First-principles data

## In3Al2AsSb4 (Imm2)
HSE results
calculated band-gap energy: 0.76 eV

## TaNbN2 (P-3m1)
MACE-MPA-0 (machine-learned potential) results
cell volume per atom: 10.9 A^3/atom

## Hf₂Zr₂CN₃ (P3m1, trigonal)
PET-OMat-S (machine-learned potential) results
cell volume per atom: 12.2 A^3/atom

## chalcopyrite BeGeN₂
MACE-MPA-0 (machine-learned potential) results
formation energy from the elements: -0.68 eV atom⁻¹

## TaRh2B4 (Immm)
RPA@r2SCAN results
formation energy from the elements: -0.52 eV atom⁻¹

## RaSnF₆ (R-3, rhombohedral)
GGA-PBEsol results
calculated smallest direct gap: 5.098 eV

## SnCl₂F (I4/mmm, tetragonal)
MVS results
remark: doubtful
hole effective mass (harmonic mean over directions): 0.591 m_0

## Ag₂HgSnSe₄ (Pmn2₁, orthorhombic), +2% uniaxial strain along [001]
PBEsol+D3(BJ) results
calculated band-gap energy: 0.00 eV

## double perovskite Cs₂AgAsCl₆, on the lattice of Cs2AgSbCl6
GGA-PBEsol results
average nearest-neighbor distance: 2.796 angstrom
mean As-site bond distance (CN = 6): 2.533 angstrom

## CeIrAl₄Sn₂ (P4/mmm, tetragonal)
PBEsol+SOC results
largest atomic spin magnetic moment: 0.758 Bohr magnetons
largest single-atom μ_orb (magnitude): 0.655 Bohr magnetons

## Zn₄SiGe₃O₁₂ (Cm, monoclinic), +3% biaxial strain in the (010) plane, other dimensions held
GGA-PBEsol results
elastic strain energy: 5.887 meV/atom
average of the two in-plane principal stresses (tension taken as positive): 2.309 GPa

## Mg₃HgSe₄ (Pmm2, orthorhombic)
mBEEF results
average electron effective mass: 0.23 m_0